First-principles data

| Formula | Space group | System | Theory | Remark | Result |
|---|---|---|---|---|---|
| Mo(CO)3 adsorbed on Mo(111) | - | - | optB88-vdW//rev-vdW-DF2 | the same calculation in rev-vdW-DF2 missed its lab check | formation energy taking Mo(s), CH$_4$(g), H$_2$O(g) and H$_2$(g) as the reference states 2.37 eV |
| bare Cu(111) | - | reaction Hf(NMe2)4 → Hf(NMe2)3* + NMe2* (Hf(NMe2)4 = tetrakis(dimethylamido)hafnium) at a full inhibitor layer of ethanol (bound by EtOH → C2H5O* + ½ H2; 4.7 per nm²), 1.48 nm² cell | r2SCAN+rVV10 | not checked against measurements; a product has no bond to the surface, and might desorb; includes a rearrangement of the surface; the inhibitors move aside, over an unknown barrier | energy change of reaction from isolated reactants to adsorbed products -0.87 eV |
| gaseous PCl2Br | - | name: bromodichlorophosphine | ωB97X-D3(BJ) | - | zero-point energy correction 0.128 eV |
| (CH$_3$)$_3$CNH on N-terminated ε-TaN(10-11) | - | - | RPBE//rev-vdW-DF2 | the same calculation in rev-vdW-DF2 missed its lab check | formation energy taking CH$_4$(g), NH$_3$(g) and H$_2$(g) as reference states 2.32 eV |
| aqueous YF$_2$(H$_2$O)-OY(OH)$_2$(H$_2$O) + HF + H$_3$O⁺ reaction (Y–O cleavage, Y$_2$O$_3$ cluster model) | - | route starting with metal binding of the new group, in 1 M pre-associated etchant with 3 extra explicit solvent waters | ωB97M-V/SMD//B3LYP-D4 | this method missed its lab check; includes the metal's uptake of water; the metal may hold too few waters; forms with a further bridge, which can be much lower, were left out | ΔG(separated reactants → reactant complex) at 25 °C -175.5 kJ/mol; Gibbs free energy of the first transition state (Y-F bond formation) relative to the separated reactants at 25 °C -162.7 kJ/mol; ΔG(INT) relative to isolated reactants (bond unbroken, new metal-bound group other than H₂O, T = 25 °C) -218.4 kJ/mol; ΔG‡(TS2) with respect to the separated reactants for Y–O bond scission at 25 °C -176.0 kJ/mol; Gibbs energy ΔG of the post-reactive complex relative to the reactants at infinite separation (25 °C) -180.5 kJ/mol |
| amorphous oxide of Ga and Zn in the atomic ratio 1:1 | - | Ga atom (bonded to 4 O; 3.52 Å from the defect) at interstitial H (charge +1; as a hydroxyl; nearest metals Zn at 2.3 Å, Zn at 2.4 Å, Zn at 2.5 Å, Zn at 2.8 Å and Zn at 3.2 Å) | r²SCAN | not checked against measurements; a learned potential made the glass; without the cell's charged background, about 0.2 eV higher per unit of positive charge; with the core hole its sign may differ | initial-state gallium 1s core-electron binding energy minus its mean value in the film without defects -0.10 eV; defect-induced initial-state shift in the Ga 1s binding energy of the same atom 0.12 eV |
| S solute at the (10-11)[1-210] symmetrical tilt grain boundary in hcp Ru | - | optimal segregation site, A = 0.66 nm² per solute atom | r²SCAN | - | distance between the sulfur solute and its closest ruthenium neighbor 2.41 angstrom; QTAIM charge of the S solute -0.61 e; sulfur solute atomic volume from Voronoi analysis 12.9 Å^3 |
| gas-phase dissociative electron attachment e⁻ + CoMe → Co + CH3⁻ | - | - | r2SCAN-D4//ωB97X-D3(BJ) | not checked against measurements; the double hybrid and the other functionals disagree | thermochemical threshold at 0 K 2.49 eV |
| amorphous phase of In-Ga-Zn-O with 1:3:2 cation stoichiometry | - | O atom (of a hydroxyl; neighbours Ga at 1.84 Å (which has 4 O), In at 2.17 Å (6 O); H at 0.997 Å; 1.0 Å from the defect) at interstitial H (charge +1; as a hydroxyl; nearest metals Zn at 2.4 Å, Ga at 2.4 Å, In at 2.7 Å, Zn at 3.1 Å and In at 3.1 Å) | r2SCAN ΔSCF | a learned potential made the glass; without the cell's charged background, about 0.2 eV higher per unit of positive charge | O 1s binding energy relative to the average for oxygen in the defect-free film 1.19 eV |
| ordered In$_{0.75}$Al$_{0.25}$As | P-43m | $\mathrm{Fe_{Al}}$ center, alloy with ordered site occupancies | HSE | this method missed its lab check | highest stable charge state 0.00 e; q$_{min}$ (lowest stable charge state) -1 e |
| formation of RhH$_2$I(CO)$_3$ from RhH(CO)$_3$ and HI by gas-phase oxidative addition | - | - | r2SCAN-D4//ωB97X-D3(BJ) | the same calculation in ωB97M-V missed its lab check on activation energies; part of the path wasn't followed, so the barrier may be higher | H(TS) − ΣH(isolated reactants) at 298 K for the singlet path -30.6 kJ/mol |
| amorphous InGaZnO$_4$ | - | Ga atom (bonded to 4 O; 3.33 Å from the defect) at interstitial H (charge -1; as H on metal; nearest metals Ga at 1.6 Å, Ga at 2.1 Å, Zn at 3.3 Å, In at 3.3 Å and Ga at 3.3 Å) | HSE06 on r2SCAN geometries | such values missed their lab check; a learned potential made the glass; usually not the lowest form at this charge | ⁷¹Ga quadrupole coupling constant (C_Q) 11.7 MHz |
| an O vacancy with added 2 H near the interface of amorphous Al2O3 on amorphous InGaZnO4 | - | 5.1 Å into the amorphous Al2O3 from interface 2 | r²SCAN | one site in one model; includes a wider rearrangement of the stack; a lower structure may be missing; not checked against measurements | binding energy against dissociation into 2 free H atoms (positive = bound), with charge +2 conserved 4.94 eV |
| La-doped, O-deficient tetragonal ZrO$_2$ (P42/nmc) with La on 6.25% of cation sites and compensating vacancies on 1.56% of O sites | - | Zr$_{30}$La$_2$O$_{63}$ SQS supercell, one configuration, matched to the polar phase's (111) plane at +3% biaxial strain, own lowest-energy orientation | r2SCAN+rVV10 | the tetragonal cell is distorted, and is tetragonal only on average | volume per cation site 35.39 Å^3; mean biaxial stress (tension positive) 4.5 GPa |
| Ir | Fm-3m | free-standing 1.33 nm thick (111) film, 6 atomic layers | r²SCAN | - | separation of atomic planes 1 and 2 from the top after relaxation 2.175 angstrom; separation of atomic planes 2 and 3 from the top after relaxation 2.211 angstrom; separation of atomic planes 3 and 4 from the top after relaxation 2.242 angstrom |
| single Co atom on freestanding pristine monolayer 1T-HfS$_2$ | - | - | rev-vdW-DF2 on r2SCAN+rVV10 geometries | the same calculation in r2SCAN+rVV10 missed its lab check | E$_{ads}$ at the most favorable site, referenced to the isolated atom, positive for binding 3.98 eV; energy at the top of the pass-through barrier, relative to the atom far from the sheet -1.74 eV |
| CHOH_ads → HCO_ads + H_ads on silicon-terminated Mo$_3$Si(110) | - | - | rev-vdW-DF2 | this method missed its lab check | energy barrier for the surface reaction from the adsorbed initial state 0.66 eV |
| gold dialuminide | Fm-3m | CaF2-type, under pure shear stress on (001) along [100] | r²SCAN | the structure may change to another form before the highest stress | interatomic distance of the Al-Al neighbours stretched most by the load at 26.2% strain in shear 3.891 angstrom; interatomic distance of the Al-Al neighbours stretched most by the load at 28% strain in shear 3.923 angstrom |
| gaseous NO2 | - | name: nitrogen dioxide | ωB97X-D3(BJ) | - | mode 1 harmonic frequency (3 modes sorted low to high) 778 cm⁻¹; mode 2 harmonic frequency (3 modes sorted low to high) 1448 cm⁻¹; mode 3 harmonic frequency (3 modes sorted low to high) 1763 cm⁻¹ |
| free pair of neutral sodium and antimony atoms | - | lowest electronic state found, relative to the separated-atom limit | scalar-relativistic Hartree-Fock | not checked against measurements | interaction potential at an internuclear distance of 0.2 Å 10082.9 eV; interaction potential at an internuclear distance of 0.25 Å 6210.8 eV; interaction potential at an internuclear distance of 0.3 Å 4116.4 eV; interaction potential at an internuclear distance of 0.35 Å 2873.9 eV; interaction potential at an internuclear distance of 0.4 Å 2049.6 eV; interaction potential at an internuclear distance of 0.45 Å 1478.4 eV |
| Ca-Si co-doped wurtzite AlN with 8.33% Ca and 8.33% Si on the cation sites | - | (0001) growth plane, -3% biaxial strain, disorder represented by a single quasi-random Al$_{40}$Ca$_4$Si$_4$N$_{48}$ supercell | r2SCAN+rVV10 | - | mean Al charge state from Bader partitioning, positive for electron loss 2.50 e; mean Ca charge state from Bader partitioning, positive for electron loss 1.40 e; mean Si charge state from Bader partitioning, positive for electron loss 3.15 e; mean N charge state from Bader partitioning, positive for electron loss -2.46 e |
| gas-phase dissociation Zr(MeCp)2Me(OMe)⁺ → Zr(MeCp)2Me⁺ + OCH3 | - | - | ωB97M-V//ωB97X-D3(BJ) | not checked against measurements | ΔE of dissociation at 0 K 2.50 eV |
| WOF$_4$ + CH$_3$OH → W(CH$_3$O)(OH)F$_4$ (addition, gas phase) | - | - | r2SCAN-D4//ωB97X-D3(BJ) | not checked against measurements | molar reaction enthalpy Δ$_r$H at T = 298 K -67.5 kJ/mol |
| aqueous cleavage of the Si-O bond of Si(CH3)2-O in the ring Si(CH3)2O(SiH2O)2 (a cluster model of a low-k organosilicate) by water | - | adduct-free direct route in pure H₂O, 3 explicit waters in addition to the reactants | ωB97M-V/SMD//B3LYP-D4 | this method missed its lab check | ΔG(separated reactants → reactant complex) at 25 °C 25.4 kJ/mol; Gibbs energy of activation Δ‡G at 25 °C referenced to the separated reactants (Si–O bond making and breaking, 4 hydrogen transfers) 131.5 kJ/mol; Gibbs energy ΔG of the post-reactive complex relative to the reactants at infinite separation (25 °C) 12.2 kJ/mol |